DFT results

monoclinic Ti9SnO20 (space group C2/m, monoclinic), neutral V_Ti, Wyckoff position 4i (0.4, 0, 0.91), Ti-rich limit by r²SCAN → defect formation enthalpy ΔHf 13.49 eV
monoclinic YSc5N6 (space group C2/m, monoclinic), N_i by r2SCAN with HSE06 band edges (remark: further charges may be stable) → number of singly occupied orbitals in the +3 charge state 0.00
monoclinic CaNbSi2O7 (space group C2, monoclinic) by r²SCAN → one-dimensional rms displacement of Ca atoms at 298 K 0.095 Å, one-dimensional rms displacement of Nb atoms at 298 K 0.060 Å, one-dimensional rms displacement of Si atoms at 298 K 0.063 Å, one-dimensional rms displacement of O atoms at 298 K 0.086 Å
MoMn4Ir (space group F-43m), 193Ir Mössbauer spectrum by r²SCAN → QS(Ir) -0.17 mm/s, main component Vzz of the EFG tensor at Ir -1.10 ×10²¹ V/m², asymmetry parameter η of the Ir EFG tensor 0.00
R-3m Ge4As2Te7(0001) with a P-1 Fe3Al2Si3(001) overlayer by r2SCAN+rVV10 with HSE06 band edges (remark: this method missed its lab check) → conduction band offset of Fe3Al2Si3 with respect to Ge4As2Te7 0.80 eV
Pb5ZrTi4O15 (space group Cmm2), Pb on Zr's site, in the growth that favours it most by r2SCAN with HSE06 band edges → formation energy E_f of the defect with charge 0 for a Fermi level at the top of the valence band 0.81 eV
monoclinic Y2Co2Cu (space group C2/c, monoclinic) by r2SCAN + spin-orbit coupling → magneto-crystalline anisotropy energy density K_MCA 0.43 MJ/m³, magnetic anisotropy energy (MAE) 0.12 meV per magnetic atom
hexagonal Ba3Rh(CN)3 (space group P63/m, hexagonal), 300 K by r²SCAN → κph ∥ a 1.7 W/(m K), lattice thermal conductivity along the b axis 1.7 W/(m K), c-axis phonon thermal conductivity kph 3.3 W/(m K)
monoclinic BaTe4O9 (space group C2/c, monoclinic), vanadium dopant on a Te site, Wyckoff position 8f (0.11, 0.17, 0.28) by r2SCAN with HSE06 band edges → PL FWHM (300 K, hole capture, initial charge 0) 0.73 eV
Sb(0001)/ScN(001) by r2SCAN+rVV10 → film–substrate separation 3.15 Å
orthorhombic V6Ru5Pt (space group Immm, orthorhombic) by r²SCAN → platinum site moment 0.25 μ_B
P63/mmc MnTe(0001) with a R-3m TlBiS2(0001) overlayer by r2SCAN+rVV10 with HSE06 band edges (remark: this method missed its lab check) → conduction band offset of TlBiS2 with respect to MnTe -0.55 eV
tetragonal MnCo8 (space group I4/mmm, tetragonal) by r2SCAN + spin-orbit coupling → magneto-crystalline anisotropy energy density K_MCA -0.23 MJ/m³, magnetic anisotropy energy (MAE) -0.016 meV per magnetic atom
pseudowollastonite-type SrGeO3, hole carriers by r2SCAN + spin-orbit coupling → (S²σ/τ)_max at T = 600 K 12 ×10¹⁰ W/(m K² s), (S²σ/τ)_max at T = 900 K 12 ×10¹⁰ W/(m K² s)
orthorhombic ZnPt3O6 (space group Cmmm, orthorhombic), Cl_O, 4j site at (0, 0.15, 0.5) by HSE06 (remark: further charges may be stable) → (+/-) CTL above the VBM 1.01 eV, (+/-) CTL below the CBM 0.21 eV
monoclinic Ba2GeP2 (space group P21/c, monoclinic) by r2SCAN + spin-orbit coupling (remark: The undoped crystal's own electrons and holes change the coefficient by 10 μV/K or more up to 10¹⁸ per cm³ at 600 K and up to 10¹⁹ at 900 K, and the second set's often at heavier doping and lower temperature too. Those values, of which some even have their sign reversed, hang on the gap, and on giving electrons and holes the same relaxation time. r2SCAN usually makes a gap too narrow. HSE06 gives these bands a gap of 0.94 eV) → Seebeck coefficient S (undoped, DOS scattering, 300 K) -492 μV K⁻¹
orthorhombic ThCr2B6 (space group Immm, orthorhombic), hole carriers by HSE06 + spin-orbit coupling → Seebeck coefficient S at T = 300 K and doping concentration 1e+18 cm⁻³ 4 μV K⁻¹, Seebeck coefficient S at T = 300 K and doping concentration 1e+19 cm⁻³ 4 μV K⁻¹, Seebeck coefficient S at T = 300 K and doping concentration 1e+20 cm⁻³ 4 μV K⁻¹, Seebeck coefficient S at T = 300 K and doping concentration 1e+21 cm⁻³ 4 μV K⁻¹
Ba6Au2I3Br (space group C2/m) by r2SCAN+rVV10 → net spin moment 0.00 μB/atom
Im-3m Ta(100)/P3221 SiO2(01-11) interface by r2SCAN+rVV10 → interfacial dipole -0.06 eV
orthorhombic HfCoIr (space group Imma, orthorhombic) by r2SCAN + spin-orbit coupling → Hf orbital moment for magnetization along the b axis -0.026 μ_B, Ir orbital moment for magnetization along the b axis 0.045 μ_B, orbital contribution to the Hf magnetic moment with spins oriented along the c axis -0.011 μ_B, orbital contribution to the Ir magnetic moment with spins oriented along the c axis 0.032 μ_B
tetragonal Ta4FeAl (space group P4/mcc, tetragonal) by r2SCAN + spin-orbit coupling → magneto-crystalline anisotropy energy density K_MCA -3.29 MJ/m³, magnetic anisotropy energy (MAE) -2.0 meV per magnetic atom
orthorhombic CeSm3N4 (space group Cmmm, orthorhombic) by r²SCAN → energy above the convex hull 4 meV/atom
trigonal Ti3VAl2C2 (space group P3m1, trigonal) by r²SCAN → energy above the convex hull 17 meV/atom
tetragonal Mn5ZnGa4 (space group P4/mmm, tetragonal) by r²SCAN → energy above the convex hull 17 meV/atom
tetragonal Ni14GaAs (space group P4/mmm, tetragonal) by r2SCAN + spin-orbit coupling → magneto-crystalline anisotropy energy density K_MCA -0.075 MJ/m³, magnetic anisotropy energy (MAE) -0.0068 meV per magnetic atom
triclinic KSn(SO4)F (space group P-1, triclinic) by r²SCAN → rms displacement of F along the a axis at 298 K 0.143 Å, rms displacement u_rms of F along [010] at T = 298 K 0.160 Å, square root of the c-axis mean-square displacement (MSD) of F at 298 K 0.128 Å
Rh4IrIn5 (space group P4/mmm), 193Ir Mössbauer spectrum by r²SCAN → QS(Ir) 0.60 mm/s, main component Vzz of the EFG tensor at Ir 3.92 ×10²¹ V/m², asymmetry parameter η of the Ir EFG tensor 0.00
huntite-type YAl3(BO3)4, Si_Al, growth conditions most conducive to defect formation by r2SCAN with HSE06 band edges → formation energy for EF in the middle of the band gap 0.55 eV
hexagonal Sc10In3Sb3 (space group P-62m, hexagonal) by r²SCAN → Curie point temperature 22 K, mean-field ordering temperature 44 K, Weiss constant θ 44 K
naldrettite (Pd2Sb), conduction-band electrons by r2SCAN + spin-orbit coupling (remark: The undoped crystal's own electrons and holes change the coefficient by 10 μV/K or more up to 10²¹ per cm³ at 300 K, up to 10²¹ at 600 K and up to 10²¹ at 900 K, and the second set's often at heavier doping and lower temperature too. Those values, of which some even have their sign reversed, hang on the overlap, and on giving electrons and holes the same relaxation time. HSE06 gives these bands no gap) → Seebeck coefficient S at T = 900 K and doping concentration 1e+18 cm⁻³ 8 μV K⁻¹, Seebeck coefficient S at T = 900 K and doping concentration 1e+19 cm⁻³ 8 μV K⁻¹, Seebeck coefficient S at T = 900 K and doping concentration 1e+21 cm⁻³ 5 μV K⁻¹
rhombohedral EuMn(CO3)2 (space group R-3, rhombohedral) by r2SCAN+U → Weiss constant θ -6.6 K
triclinic Mn(SO4)2 (space group P-1, triclinic) by r2SCAN+U+rVV10 → per-atom electron population of the occupied Mn(3d) states 4.8, DOS-weighted average of E − E_VBM over occupied Mn 3d states -4.28 eV, per-atom electron population of the occupied S(3p) states 1.2, DOS-weighted average of E − E_VBM over occupied S 3p states -6.17 eV, per-atom electron population of the occupied O(2p) states 4.8, DOS-weighted average of E − E_VBM over occupied O 2p states -3.05 eV